Simulation summary

monoclinic Co$_2$NiSi$_6$ (space group C2/m, no. 12), Cu at the Ni position (CuNi), 1 in 4 by r²SCAN -> mean density of states in a window of roughly ±0.4 eV centred on E$_F$ 0.198 states/eV per atom
Mn2CoPtNi12 (space group I4/mmm) by PBEsol -> mean density of states in a window of roughly ±0.4 eV centred on E$_F$ 1.292 states/eV per atom, spin polarization ratio near the Fermi energy -35.03 %, maximum local spin moment 3.088 Bohr magnetons, ΔH$_{mix}$ relative to MnCoNi$_6$ (P4/mmm) and MnPtNi$_6$ (P4/mmm) 6.106 meV atom⁻¹
orthorhombic MgZn$_4$S$_4$O (space group Imm2, no. 44) by r²SCAN -> average electron effective mass 0.23 m0
AuAl (space group P21/m), (010) surface, 3.5 Å film by LDA (remark: doubtful: it includes the strain energy of another functional's geometry) -> surface energy σ 1.08 J/m2
orthorhombic Ta$_2$VCN$_2$ (space group Amm2, no. 38), (010) slab, 4.5 Å film by LDA -> E$_{vac}$ − E$_F$ 4.39 eV
monoclinic HfZrSe$_4$ (space group C2/m, no. 12), 2D sheet, 1 layer by PBE+D3(BJ) -> cleaving energy 0.43 J/m2
PtNiGe2 (space group Pmc21), (010) surface, 11.9 Å film by PBEsol -> average distance from each atom to its closest neighbor 2.391 Å, film thickness t from the outermost nuclear positions 10.47 Å, smallest interatomic separation 2.358 Å
tetragonal digallium pentatelluride (Ga$_2$Te$_5$) (space group I4/m, no. 87), (100) slab, 11.8 Å film by r²SCAN -> surface energy σ 0.20 J/m2
TaS2, P substituting for S in a sheet, 1 in 24 by PBE (remark: doubtful) -> mean density of states in a window of roughly ±0.4 eV centred on E$_F$ 0.604 states/eV per atom
rhombohedral Zn$_2$PI (space group R3m, no. 160) by PBE+D3(BJ) -> atomic volume 25.2 A^3/atom
trigonal SiSSe (space group P3m1, no. 156), 2D sheet, 2 layers by r2SCAN+D3(BJ) -> harmonic mean of the directional hole effective masses 0.402 m0
lead(II) sulfite (PbSO$_3$), 2D sheet by PBEsol -> average distance from each atom to its closest neighbor 1.696 Å, height difference Δz between the highest and lowest atoms 2.619 Å, lattice constant a 5.634 Å, lattice parameter b 6.630 Å, mean nearest-neighbour (NN) distance of sulfur for a coordination number of 3 1.553 Å
GeSi3C3Sn (space group P3m1) by LDA -> minimum optical phonon frequency ω$_{min}$ at the Γ point (imaginary modes negative) 60.39 cm^-1
hexagonal Nb$_3$CN$_2$ (space group P$\bar{6}$m2, no. 187), (11$\bar{2}$0) slab, 6.0 Å film by PBE -> E$_{vac}$ − E$_F$ 3.99 eV
rhombohedral boron subphosphide (B$_6$P) (space group R$\bar{3}$m, no. 166), (0001) slab, 7.9 Å film by PBE -> E$_{vac}$ − E$_{CBM}$ 4.26 eV
CrB-type ZrNi, (010) slab, 9.9 Å film by SevenNet-0 (machine-learned potential) -> surface energy σ 1.52 J/m2
orthorhombic In$_3$Ga$_2$P$_3$As$_2$ (space group Imm2, no. 44), (100) slab, 6.2 Å film by RPBE (remark: doubtful: it includes the strain energy of another functional's geometry) -> surface energy σ 0.50 J/m2
vacancy-ordered double perovskite cesium hexachlorohafnate, Se at the Cl position (SeCl), 1 in 24 by PBE -> lattice constant a 10.75 Å, ⟨d$_{NN}$⟩ at the dopant site 2.648 Å, relative change in volume per atom 0.836 %
CoRu, (001)-cut slab, about 12 Å thick by r²SCAN -> computed energy gap 0.00 eV
PbHfSi3O9 (space group P-6c2) by LDA -> average electron effective mass 1.66 m0
Nb2O5, sheet by PBE -> ionization potential 9.31 eV
CoNiAl2 (space group P21) by EAM (force field) -> isotropic shear modulus μ (Hill approximation) 74.97 GPa, VRH Young's modulus 196.9 GPa, ν$_H$ 0.313, isotropic aggregate V$_P$ 6.732 km/s, S-wave velocity of the polycrystalline material 3.510 km/s, elastic Debye temperature θ$_D$ 515.0 K
monoclinic Ta$_2$NbSe$_2$Te$_4$ (space group Cm, no. 8), neutral Nb-on-Te antisite defect (NbTe) (site 2 of 4), 27-atom cell, from the pure elements by PBE+D3(BJ) -> formation energy E$_f$ 3.18 eV
monoclinic lanthanum tantalate (LaTaO$_4$) (space group P2/c, no. 13) by PBEsol -> mean nearest-neighbour (NN) distance of lanthanum for a coordination number of 8 2.490 Å
alpha-iron, (001) slab, 14.2 Å film by PBEsol -> computed energy gap 0.00 eV [experiment: bulk Fe (Im-3m): band gap = 0 eV (a metal, no gap)]
tetragonal MnFePtNi (space group P4mm, no. 99), (110) slab, 9.5 Å film by MACE-MPA-0 (machine-learned potential) -> surface energy σ 1.94 J/m2
monoclinic KTl$_2$Bi$_3$S$_6$ (space group C2/m, no. 12) by PBEsol (remark: doubtful: it relaxed to a cell whose proportions differ from the given one's by over 8%) -> average electron effective mass 0.20 m0
cubic Al$_3$Ni (space group Pm$\bar{3}$m, no. 221) by PBE -> crystal density 4.080 g/cm³, average distance from each atom to its closest neighbor 2.719 Å, lattice constant a 3.845 Å, mean nearest-neighbour (NN) distance of nickel for a coordination number of 12 2.719 Å, mean nearest-neighbour (NN) distance of aluminum for a coordination number of 12 2.719 Å [experiment: Al3Ni (ε, Pnma): density = 3.95 g/cm³]
monoclinic K$_3$RbPd$_6$Te$_8$ (space group C2, no. 5) by WC -> average electron effective mass 0.46 m0
monoclinic Mo$_2$S$_3$Se (space group C2/m, no. 12), 2D sheet, 2 layers by GLLB-SC -> computed direct band gap 2.033 eV
titania(B) (space group C2/m, no. 12), (100) slab, 11.7 Å film by Buckingham (force field) -> surface energy σ 1.20 J/m2 [experiment: TiO2 (rutile, P42/mnm): mean surface energy = 2.2 J/m² (anhydrous surface)]
SnBiSbTe$_4$, neutral vacancy on the Sb sublattice (VSb) in a sheet, 28-atom cell by HSEsol -> computed largest spacing between adjacent energy levels near the Fermi level 0.741 eV, computed gap between the highest occupied and lowest unoccupied levels 0.000 eV